First-principles data

Ge₇Si₅ (Cm) by HSE -> calculated lowest direct bandgap 1.005 eV
Hf3N4 (Fd-3m) by GGA-PBE -> hole conductivity effective mass (directional harmonic mean) 0.661 m0
Mn₂Fe₅ (R-3m) by MACE-MPA-0 (machine-learned potential) -> lowest zone-centre optic mode frequency (negative when imaginary) 35.27 cm⁻¹
2H-MoSe₂ (P6₃/mmc) by rev-vdW-DF2 -> calculated lowest direct bandgap 1.415 eV; vs measured: smallest direct gap 1.6 eV (2H)
Mo3VS2Te6 (Pmm2), +1.5% biaxial strain in the (010) plane by DFT-LDA -> V/N 23.1 Å3/atom
In2PAs (Pmn21) by r²SCAN -> calculated lowest direct bandgap 0.502 eV
CaZn₃O₄ (Amm2) by GGA-PBEsol -> ΔHf -1.78 eV/atom
beta-H₂CdO₂, +1% (0001) biaxial strain, out-of-plane dimension fixed by DFT-LDA -> calculated lowest direct bandgap 1.895 eV
hexagonal GdCu₅ by PBE+U -> calculated Eg 0.00 eV
antiperovskite Mn₃GaC (Pm-3m), ferromagnetic configuration by GGA-PBEsol -> ΔHf -0.18 eV/atom
Se (P2₁/c) by DFT-LDA -> calculated lowest direct bandgap 1.133 eV; vs measured: band gap 1.74 eV (β)
half-Heusler TiCoSb (F-43m), at p = 4 GPa by GGA-PBEsol -> V/N 16.0 Å3/atom
WRe₃S₄Te₄ (R3m) by r²SCAN (remark: doubtful) -> electronic density of states near the Fermi level (within about 0.4 eV) 0.250 states/eV per atom
TaW₂MoN₄ (P3m1) by PW91 (remark: doubtful: it includes the strain energy of another functional's geometry) -> ΔHf -0.45 eV/atom
SnHfO₃ (R-3) by HSE -> calculated lowest direct bandgap 4.096 eV
Y₂CoGa₈ (P4/mmm) by r2SCAN+SOC -> V/N 17.7 Å3/atom